{"compound": "reactant complex of the gas-phase reaction CoCp(CO) + Si(OOH)(OSiH3)3 → CoH(OOSi(OSiH3)3)Cp(CO)", "system": "triplet; second reactant: a molecular model of a hydroperoxide; surface modeled: silica", "method": "ωB97X-D3(BJ)", "ΔS(298 K, 1 bar) relative to separated reactants [J/(mol K)]": -196.7, "Co–O bond length (additional bond between the reactants) [Å]": 2.23, "MBO of the extra Co–O bond between the two reactants": 0.17, "Hirshfeld charge of the first reactant fragment [e]": -0.07, "net spin population on the first reactant fragment": 1.95}
{"compound": "a-In-Zn-O (cation ratio In:Zn = 1:1)", "system": "Zn atom (bonded to 4 O at 1.84 to 2.06 Å), pristine, quenched model 5", "method": "HSE06 on r2SCAN geometries", "remark": "such values missed their lab check; a learned potential made the glass", "C_Q (e²qQ/h) of ⁶⁷Zn [MHz]": -29.1}
{"compound": "gas-phase reaction TaH3Br2 + H2 → TaH4Br + HBr", "method": "ωB97X-D3(BJ)", "R_Ta–Br (reacting bond in reactant 1) [Å]": 2.40, "Mayer's bond order for the reacting tantalum-bromine bond in the first-listed reactant": 1.21, "Hirshfeld partial charge on the Ta atom of the first reactant [e]": 0.46, "H-H bond length (reacting bond, second reactant) [Å]": 0.76, "bond order (Mayer) of the second reactant's H-H bond involved in the reaction": 1.00}
{"compound": "wz-BeO with a cation-site Zn concentration of 8.33%", "system": "stress-free, Be44Zn4O48 SQS supercell, one configuration", "method": "HSE06 on r2SCAN+rVV10 geometries", "remark": "this method missed its lab check", "calculated E_gap (counting any defect levels) [eV]": 7.80}
{"compound": "rock salt ZnO with S on 2.08% of the anion sites", "system": "stress-free, Zn48O47S cell", "method": "HSE06 on r2SCAN+rVV10 geometries", "remark": "the same calculation in r2SCAN+rVV10 missed its lab check", "relative energy with respect to the wurtzite phase [meV per formula unit]": 283.3}
{"compound": "gaseous GaMe2F", "system": "name: fluorodimethylgallium", "method": "binary-encounter-Bethe (BEB) theory on G0W0 levels//ωB97X-D3(BJ)", "remark": "not checked against measurements", "energy of the electron-impact ionisation cross-section maximum [eV]": 84}
{"compound": "the reaction Co(PF3)2* → Co(PF3)* + PF3* on Co/Si-terminated CoSi2(110)", "method": "optB88-vdW//rev-vdW-DF2", "remark": "the same calculation in rev-vdW-DF2 missed its lab check", "activation barrier relative to the adsorbed reactant [eV]": 0.45}
{"compound": "aqueous Si(OSiH3)F2-OSiH3 + HF2⁻ reaction (Si–O cleavage, SiO2 cluster model)", "system": "without additional explicit water molecules, etchant 1 mol L⁻¹, associative route", "method": "DLPNO-CCSD(T)/CBS//B3LYP-D4 plus ωB97M-V/SMD solvation", "remark": "this method missed its lab check; with so few waters the separated reactants lie too high, so the etchant seems too reactive", "ΔGRC relative to isolated reactants (T = 25 °C) [kJ mol⁻¹]": 12.9, "free energy of the Si–F bond-forming transition state TS1 relative to the isolated reactants at 25 °C [kJ mol⁻¹]": 14.0, "free-energy difference at 25 °C (first intermediate, an adduct, minus separated reactants) [kJ mol⁻¹]": -12.0, "Gibbs free energy of TS2 (Si–F bond formation with H transfer) relative to the separated reactants at 25 °C [kJ mol⁻¹]": 65.3, "free energy of intermediate 2 (an adduct) with respect to the isolated reactants at 25 °C [kJ mol⁻¹]": -3.0, "Gibbs free energy of the third intermediate (adduct) relative to the separated reactants at 25 °C [kJ mol⁻¹]": -8.0}
{"compound": "wurtzite AlN", "space_group": "P63mc", "system": "Hf on Al's site next to Zn on Al's site, charge -1, spin 1/2, about Cs symmetry, nucleus: N with 4 Al at 1.87 to 1.90 Å, 3.66 Å from the atom with the most spin, mean of 2 alike", "method": "HSE06", "isotropic ¹⁴N hfcc [MHz]": 14.0, "nitrogen-14 anisotropic hyperfine parameter (A∥ − a)/2 [MHz]": 1.00, "Voronoi spin population of the atom [electrons]": 0.036, "Ns↑ − Ns↓ in the atom's PAW sphere [electrons]": 0.004, "atomic p spin population ρp (PAW sphere) [electrons]": 0.011}
{"compound": "amorphous Si4O5N2 network", "system": "one Cl2 molecule, at one cell's bottleneck, in a ring of 7 Si, 3 N and 4 O atoms, centred 2.13 Å from the nearest atom of the undisturbed glass, closest contact Cl to O 2.57 Å", "method": "r2SCAN+rVV10", "remark": "a learned potential made the glass; for the intact gas, which may also react with the glass", "site-to-site jump distance across the barrier [Å]": 7.3, "maximum net displacement of a glass atom in the jump over the barrier [Å]": 0.5, "energy barrier for that single jump from its higher-energy side at coarser settings [eV]": 2.66, "migration energy Em for that individual jump from its deeper side, computed with coarser settings [eV]": 4.17}
{"compound": "H-covered InN(0001)-(2×2) surface with N adatoms", "system": "reaction Al(CH3)3(g) + H* → Al(CH3)2* + CH4(g) (exchange with a surface group; the molecule's C atom bonds to the surface group's H atom, and the rest of the molecule stays on the surface) at a surface N adatom, surface supercell of 1.30 nm²", "method": "r2SCAN+rVV10", "remark": "not checked against measurements", "activation energy from an intermediate [eV]": 1.76, "transition-state energy relative to the separated reactants [eV]": -0.85, "barrier for the back reaction out of an intermediate [eV]": 1.13}
{"compound": "ferroelectric orthorhombic HfO2", "system": "Ta substitutional on Hf complexed with a H interstitial, charge -1, spin 1/2, about C1 symmetry, nucleus: O with 1 Ta at 2.13 Å and 3 Hf at 2.19 to 2.25 Å, 2.13 Å from the atom with the most spin", "method": "HSE06", "remark": "the electron may be partly the host's own", "isotropic hyperfine parameter a for ¹⁷O [MHz]": 0.69, "anisotropic part b of the ¹⁷O hyperfine interaction (A∥ = a_iso + 2b) [MHz]": -4.34, "CQ(¹⁷O) [MHz]": 1.76, "ηQ": 0.28, "Voronoi spin population of the atom [electrons]": 0.036, "atomic p spin population ρp (PAW sphere) [electrons]": 0.009}
{"compound": "gas-phase reaction of RhCl(PF3)2 with CH3CH(CH3)OH to form Rh(CH3CH(CH3)O)(PF3)2 by proton transfer and HCl elimination", "method": "ωB97X-D3(BJ)", "R_Rh–Cl (reacting bond in reactant 1) [Å]": 2.26, "Mayer's bond order for the reacting rhodium-chlorine bond in the first-listed reactant": 0.86, "Hirshfeld partial charge on the Rh atom of the first reactant [e]": 0.13, "r(H-O) for the reacting bond of reactant 2 [Å]": 0.96, "Mayer bond order of the reacting H-O bond in the second reactant": 0.98}
{"compound": "a-In-Ga-O (cation ratio In:Ga = 1:2)", "system": "O atom (bonded to 2 In and 2 Ga; 2.77 Å from the defect) at interstitial H (charge -1; as H on metal; nearest metals Ga at 1.5 Å, Ga at 1.9 Å, Ga at 2.8 Å, In at 3.0 Å and Ga at 3.1 Å)", "method": "HSE06 on r2SCAN geometries", "remark": "such values missed their lab check; a learned potential made the glass; usually not the lowest form at this charge", "¹⁷O quadrupolar coupling constant C_Q [MHz]": 2.91}
{"compound": "amorphous 2:2:1 indium-gallium-zinc oxide", "system": "O atom (neighbours Ga at 1.79 Å (which has 4 O), In at 2.16 Å (5 O), In at 2.21 Å (5 O)), undefected host, quenched structure no. 5, broadening width 1 eV, energies corrected to reproduce the experimental peak in ZnO", "method": "r2SCAN with half a core hole", "remark": "such values missed their lab check; a learned potential made the glass", "oxygen K-edge photoabsorption onset (defined by σ reaching 0.25 Mb) [eV]": 531.43, "intensity-weighted mean energy of the O K-edge absorption (528–548 eV) [eV]": 538.61, "O K-edge XAS peak position (1st of 2 peaks) [eV]": 536.5, "energy of the 2nd of 2 peaks in the O K-edge XANES [eV]": 538.8}
{"compound": "adsorbate-free Ir (111) facet", "system": "surface Ir atom (bonded to 9 Ir, and to Mo of the adsorbate; 0.1 Å above the adsorbate-free surface's top heavy atom) beside the adsorbed product of the step MoO2Cl2 → MoOCl2* + O*, at a coverage of 0.98/nm²", "method": "PBEsol ΔSCF on r2SCAN+rVV10 geometries", "remark": "its lab check passed, but had no case like this; the product may have lower forms", "Ir 4f7/2 binding energy (referenced to the Fermi level, calibrated to one measured line) [eV]": 60.77, "Ir 4f7/2 CLS relative to the substrate component [eV]": -0.04}